Calculated properties

Compound, Symmetry, Method, Result
trigonal Mg5Se4Te, No. 156, r2SCAN+rVV10, band gap pressure coefficient 41.9 meV/GPa; calculated volume deformation potential of the band gap aV -1.99 eV; calculated volume deformation potential of the minimum direct band gap -1.99 eV; bulk modulus of elasticity 47.5 GPa
BaMg3Sn3, P21/m, r2SCAN meta-GGA, Ba 5p orbital occupancy per atom 6.0; Ba 5p-band center vs. EF (occupied states) -13.94 eV; Sn 5s orbital occupancy per atom 1.7; Sn 5s-band center vs. EF (occupied states) -7.10 eV; Sn 5p orbital occupancy per atom 3.8; Sn 5p-band center vs. EF (occupied states) -2.02 eV
triclinic Cl4F2Os, No. 2, r2SCAN+rVV10, calculated electronic band gap Eg with SOC included 0.00 eV
tetragonal Al6LaNi, No. 123, r2SCAN meta-GGA, shear elastic modulus 63.1 GPa; Young's modulus 154 GPa; Poisson's ratio 0.22; crystal density 4.02 g/cc; bulk modulus of elasticity 90.8 GPa; universal anisotropy factor AU 0.09
monoclinic Br2I4Rb2Ti, No. 12, r2SCAN+rVV10, electron effective mass 2.90 mₑ
monoclinic Nb2Te6Zr, No. 12, r2SCAN+rVV10, elastic modulus c46 12.9 GPa
Ag3Te, I4/mmm, r2SCAN meta-GGA, DOS(EF) (with SOC) 0.16 per eV per atom
orthorhombic Hf2Ni2Si3, No. 63, r2SCAN meta-GGA, "optical dielectric constant (real part, 633 nm) 4.3; imaginary permittivity ε″ at 633 nm 24"
K2NaNpSe4, P2/m, r2SCAN+rVV10 shifted to the HSE06 gap, n(0) 2.60; optical dielectric constant 6.78; refractive index at 589 nm 2.37; long-wavelength birefringence 0.506; 589 nm birefringence 0.489; energy at which direct absorption first reaches 1 per micrometre 1.17 eV
orthorhombic Mn2O4Sr, No. 59, HSE06 hybrid DFT, calculated Eg 3.6 eV
orthorhombic IrMg3, No. 62, r2SCAN meta-GGA, N_5d(EF) of Ir in states/(eV·Ir atom) 0.31
tetragonal Al8CoHf2, No. 123, r2SCAN meta-GGA, electronic density of states at the Fermi level N(EF) 0.29 per eV per atom
tetragonal BaPdRhSi2, No. 119, r2SCAN meta-GGA, first-neighbor distance r(Pd–Si) 2.39 Å; first-neighbor distance r(Rh–Si) 2.39 Å; first-neighbor distance r(Ba–Si) 3.49 Å
tetragonal Hf3Mn2Rh, No. 123, r2SCAN meta-GGA, absorptive part of the interband relative permittivity at 0.5 eV 61; absorptive part of the interband relative permittivity at 0.75 eV 33; absorptive part of the interband relative permittivity at 1 eV 28; absorptive part of the interband relative permittivity at 1.25 eV 28; absorptive part of the interband relative permittivity at 1.5 eV 25; absorptive part of the interband relative permittivity at 2 eV 21
orthorhombic KMnScTe3, No. 63, r2SCAN+rVV10, VB1–VB2 splitting in the spin channel of the VBM 0.03 eV
monoclinic AuCa4Ir, No. 15, r2SCAN meta-GGA, "bare plasma frequency ωpl 2.54 eV; root-mean-square Fermi velocity 3.74 ×10⁵ m/s; product of electrical resistivity ρ and carrier mean free path λ 30.7 ×10⁻¹⁶ Ω m²; ωp,min 2.23 eV; ħω_p (max) 3.03 eV; product of bulk resistivity and mean free path (ρ0λ) along the optimal axis 21.9 ×10⁻¹⁶ Ω m²"